DFT results

[r2SCAN] orthorhombic SrCaC2O6 (Pmc2_1, orthorhombic), (100) slab, outermost layer O, subsurface SrCO, from the bulk band edges: electron affinity = 1.7 eV
[r²SCAN with HSE06 band edges] orthorhombic Ag2ErTbSe4 (Cmm2, orthorhombic), Se-site vacancy, Wyckoff site 4e at 0, 0.3, 0.28, growth conditions giving the lowest defect formation energy (remark: further charges may be stable): formation energy with Fermi level at valence band top (charge +2) = 1.44 eV, formation energy with Fermi level at valence band top (charge +1) = 2.49 eV, formation energy with Fermi level at valence band top (charge 0) = 2.68 eV
[r2SCAN] monoclinic Ca2NaIO6 (P2_1/c, monoclinic), (010) slab, outermost layer O, subsurface O: filled surface states above valence top = 0.62 eV, tensile surface stress averaged over directions = -0.3 N/m
[r²SCAN with HSE06 band edges] monoclinic Y2K5Si4O13F (P2_1/m, monoclinic), S at the F position: emission width at 300 K (electron capture at charge 0) = 0.61 eV
[r²SCAN with HSE06 band edges] β-B2O3 (Cmc21), interstitial Cu, in the growth that favours it most (remark: further charges may be stable): formation energy with Fermi level in mid gap = 4.59 eV
[r²SCAN with HSE06 band edges] monoclinic Al7ScN8 (Cm, monoclinic), O at the N position, 2a (0.76, 0, 0.65), allowed μi giving the lowest defect ΔHf (remark: further charges may be stable): formation energy with Fermi level in mid gap = -0.05 eV
[r²SCAN+rVV10] hexagonal RhBa2 (P6_3mc, hexagonal): nearest neighbours (Ba–Rh) = 3.03 Å
[r²SCAN+rVV10] rhombohedral MgCa4Te5 (R-3m, rhombohedral), (10-14) slab, outermost layer Te (out of CaTe), subsurface Ca (out of CaTe), Te (out of CaTe), Ca (out of CaTe) and MgTe: surface energy = 0.6 J/m2
[r²SCAN+rVV10 with HSE06 band edges] orthorhombic Bi2La4S9 (Pnma, orthorhombic), La-site vacancy, 4c site (0.32, 0.25, 0.27), most favorable growth conditions for this defect (remark: further charges may be stable): formation energy with Fermi level at valence band top (charge +3) = 1.12 eV, formation energy with Fermi level at valence band top (charge +1) = 1.94 eV, formation energy with Fermi level at valence band top (charge -1) = 3.25 eV, formation energy with Fermi level at valence band top (charge -3) = 4.69 eV
[r2SCAN] tetragonal SnCu3 (I4/mmm, tetragonal), (112) slab, outermost layer SnCu3, subsurface SnCu3: tensile surface stress averaged over directions = 3.2 N/m
[HSE06] zinc blende InP (F-43m, cubic), vacancy–Sn defect pair (V_In–Sn_In) (remark: Sn_In–v_In(+1) can rearrange into a lower defect; Sn_In–v_In can rearrange into a lower defect; v_In(0) can rearrange into a lower defect; the host may rearrange around v_In(0); v_In can rearrange into a lower defect): binding energy (positive if they attract) (Fermi level at the valence band's top) = 0.01 eV
[r2SCAN] CuPt-ordered GaInP2, (11-20) slab, outermost layer GaInP2, subsurface GaInP2: outer atoms move out from slab middle (Ga) = -0.54 Å, outer atoms move out from slab middle (In) = -0.31 Å
[r²SCAN+rVV10 with HSE06 band edges] rhombohedral ZrNBr (R-3m, rhombohedral), Al at the Zr position, in the growth regime where the defect forms most readily: formation energy with Fermi level in mid gap = 2.24 eV
[r²SCAN+rVV10] monoclinic C4H10N2O10Zn (C2/c, monoclinic), (001) slab, outermost layer 2 O, subsurface O, N and Zn, from the bulk band edges: electron affinity = 4.0 eV
[r2SCAN] CaAl2S4 (Fddd), neutral Al vacancy, site 32h at 0.08 0.3 0.25, Al-rich: formation energy = 6.1 eV
[r2SCAN] tetragonal MgAs4 (P4_12_12, tetragonal), hole self-trapping (remark: no self-trapped carrier was found): trapping energy = 0.00 eV
[r²SCAN+rVV10 with HSE06 band edges] InAl2As3 (Cc), interstitial H, in the growth that favours it most: formation energy with Fermi level in mid gap = 1.93 eV
[r2SCAN] hexagonal Sn4Rh6B (P6_3/mmc, hexagonal), (0001) slab, outermost layer half a plane of Sn, subsurface 3 Rh: tensile surface stress averaged over directions = 1.1 N/m
[r2SCAN] monoclinic AgMg11Sr (C2/m, monoclinic), (001) slab, outermost layer 2 Mg, subsurface 2 Mg and MgAg: work function = 3.6 eV
[HSE06] monoclinic HfO2 (P21/c), Mg on Hf's site next to Sn on Hf's site: net spin moment (charge 0) = 0 μB, net spin moment (charge -2) = 0 μB, net spin moment (charge -4) = 0 μB
[r²SCAN with HSE06 band edges] strontium vanadate fluorapatite (V3Sr5O12F), O antisite on the F site, in the growth regime where the defect forms most readily (remark: further charges may be stable): formation energy with Fermi level in mid gap = 0.71 eV
[r2SCAN] transjordanite (Ni2P), Al at infinite dilution (remark: it replaces P; with a chemical potential of -0.6 eV for the replaced atom): heat of solution from its element = -0.62 eV
[r2SCAN] triclinic Rh2Sr13 (P-1, triclinic), (111) slab, outermost layer Sr, subsurface Sr, Sr, Sr, Sr, Sr and Rh: tensile surface stress averaged over directions = 0.1 N/m
[r²SCAN+rVV10 with HSE06 band edges] orthorhombic HfP2S6 (Fdd2, orthorhombic), O at the S position, 16b (0.01 0.27 0.33), allowed μi giving the lowest defect E_form: formation energy with Fermi level at valence band top (charge 0) = 0.29 eV, formation energy with Fermi level at valence band top (charge -2) = 6.89 eV
[r2SCAN] LaCuOSe (P4/nmm), (102) surface, ending in CuO over Se: surface energy = 0.6 J/m2
[r²SCAN+rVV10 with HSE06 band edges] hexagonal BaLiAs (P-6m2, hexagonal), Mg at the Li position: transition level above valence band (+1/0) = 0.95 eV, transition level below conduction band (+1/0) = 0.27 eV
[r²SCAN with HSE06 band edges] orthorhombic ScCuSrS3 (Cmcm, orthorhombic), Mg at the Cu position: transition level above valence band (+1/0) = 1.85 eV, transition level below conduction band (+1/0) = 0.03 eV
[HSE06] KNa2YSi6O15 (Imma), Mg on Y's site (remark: further charges may be stable): transition level above valence band (0/-1) = 1.21 eV, transition level below conduction band (0/-1) = 5.50 eV
[r²SCAN with HSE06 band edges] monoclinic PdAg2BaF6 (C2/m, monoclinic), F self-interstitial (remark: further charges may be stable): transition level above valence band (0/-1) = 1.33 eV, transition level below conduction band (0/-1) = 1.96 eV
[r²SCAN+rVV10 with HSE06 band edges] tetragonal Sr4SbAsO (I4mm, tetragonal), F at the O position, in the growth regime where the defect forms most readily: formation energy with Fermi level in mid gap = -0.31 eV
[HSE06] 4H-SiC (P6_3mc, hexagonal), interstitial Pd atom (remark: further charges may be stable): zero phonon line (electron capture at charge +1) = 2.21 eV, relaxation energy (electron capture at charge +1) = 0.52 eV, mean phonon energy (electron capture at charge +1) = 61 meV, classical barrier to nonradiative capture (electron capture at charge +1) = 1.35 eV, emission peak if radiative (electron capture at charge +1) = 1.68 eV, emission width at 300 K (electron capture at charge +1) = 0.46 eV
[r²SCAN+rVV10 with HSE06 band edges] rhombohedral ZnCd4Se5 (R3m, rhombohedral), N at the Se position, 3a (0, 0, 0.65), allowed μi giving the lowest defect ΔHf (remark: further charges may be stable): formation energy with Fermi level at valence band top (charge -1) = 3.52 eV